| Crystal | Symmetry | Method | Result |
|---|---|---|---|
| Ac2 I2 S1 | R$\bar{3}$m, rhombohedral | r²SCAN+rVV10 | actinium 6d density of states at the Fermi energy per eV per actinium atom 0.50; actinium 5f density of states at the Fermi energy per eV per actinium atom 0.077; sulfur 3p density of states at the Fermi energy per eV per sulfur atom 0.023; iodine 5p density of states at the Fermi energy per eV per iodine atom 0.028 |
| PtZnGa | P4/nmm | r²SCAN | platinum 5d density of states at the Fermi energy per eV per platinum atom 0.24; zinc 3d density of states at the Fermi energy per eV per zinc atom 0.012; gallium 4s density of states at the Fermi energy per eV per gallium atom 0.080; gallium 4p density of states at the Fermi energy per eV per gallium atom 0.41 |
| mercury vanadium oxide (HgV$_{4}$O$_{10}$) | C2/m, monoclinic | r²SCAN+U | mercury 5d density of states at the Fermi energy per eV per mercury atom 0.00; vanadium 3d density of states at the Fermi energy per eV per vanadium atom 0.22; oxygen 2p density of states at the Fermi energy per eV per oxygen atom 0.023 |
| Sc-Ni-Ir compound Sc$_{3}$NiIr | Pmmn, orthorhombic | r²SCAN | scandium 3d density of states at the Fermi energy per eV per scandium atom 0.99; nickel 3d density of states at the Fermi energy per eV per nickel atom 0.31; iridium 5d density of states at the Fermi energy per eV per iridium atom 0.24 |
| Ti2Pd9Sb | P4/mmm | r²SCAN | titanium 3d density of states at the Fermi energy per eV per titanium atom 0.67; palladium 4d density of states at the Fermi energy per eV per palladium atom 0.21; antimony 5s density of states at the Fermi energy per eV per antimony atom 0.018; antimony 5p density of states at the Fermi energy per eV per antimony atom 1.03 |
| Au-Al-Sn compound Au$_{5}$AlSn$_{4}$ | P$\bar{1}$, triclinic | r²SCAN | gold 5d density of states at the Fermi energy per eV per gold atom 0.084; aluminum 3p density of states at the Fermi energy per eV per aluminum atom 0.37; tin 5s density of states at the Fermi energy per eV per tin atom 0.083; tin 5p density of states at the Fermi energy per eV per tin atom 0.46 |
| La-Pd compound LaPd$_{12}$ | I4/mmm, tetragonal | r²SCAN | lanthanum 5d density of states at the Fermi energy per eV per lanthanum atom 0.19; lanthanum 4f density of states at the Fermi energy per eV per lanthanum atom 0.013; palladium 4d density of states at the Fermi energy per eV per palladium atom 1.31 |
| silver tin telluride (Ag$_{4}$SnTe$_{5}$) | I4/m, tetragonal | r²SCAN+rVV10 | silver 4d density of states at the Fermi energy per eV per silver atom 0.17; tin 5s density of states at the Fermi energy per eV per tin atom 0.15; tin 5p density of states at the Fermi energy per eV per tin atom 0.16; tellurium 5s density of states at the Fermi energy per eV per tellurium atom 0.016; tellurium 5p density of states at the Fermi energy per eV per tellurium atom 0.75 |